First-principles data

Ga$_8$Al$_4$C$_3$ (C2, No. 5) was studied in SevenNet-l3i5 (machine-learned potential), where its G$_{VRH}$ equals 14.80 GPa, its VRH Young's modulus equals 40.67 GPa, its highest Gamma-point phonon wavenumber of the calculated cell equals 1672 1/cm and its energy of mixing ΔE$_{mix}$ (reference states: Ga$_4$C and Al$_4$C, both in space group R$\bar{3}$m) equals -38.28 meV atom⁻¹.

Within DFT-LDA, the (010) surface of CV2 (Pbcn) (8.5 Å film) is found to have an E$_{vac}$ − E$_F$ of 3.89 eV.

Within GGA-PBE, a (010)-oriented surface of ZnCuS$_2$ (Pmc2$_1$, No. 26) (6.5 Å film) is found to have an E$_{vac}$ − E$_F$ of 5.76 eV.

Within HSE06@PBE, a (10$\bar{1}$0)-oriented surface of LuF$_3$ (P$\bar{3}$m1, No. 164) (10.1 Å film) is found to have an electron affinity χ of 1.85 eV.

AlGa$_2$As$_2$Sb (Imm2, No. 44) was studied in GGA-PBEsol, where its longitudinal wave velocity of the polycrystalline aggregate equals 4.779 km/s, its v$_t$ (polycrystal) equals 2.735 km/s and its elastic-constant Debye temperature T$_D$ equals 310.4 K.

Within GGA-PBE, a (001)-oriented surface of fcc Ni (15.8 Å film) is found to have an E$_{vac}$ − E$_F$ of 4.92 eV. As measured, it has a work function of 5.22 eV ((001) face).

Within GGA-PBE, the (100) surface of GeSi5 (I-4m2) (5.9 Å film, hydrogen-capped) is found to have a film thickness t between the outermost non-hydrogen atom centers of 3.905 Å and a shortest distance between non-H atoms of 2.358 Å.

Within DFT-LDA, ZrOSe (P2$_1$3, No. 198) is found to have a theoretical minimum direct band gap of 2.468 eV.